Calculated properties

At the DFT-r2SCAN level, trigonal AmLa5PuTh8 (P3m1) shows a cohesive energy of 4.83 eV/atom and a states at Fermi level of 1.25 per eV per atom.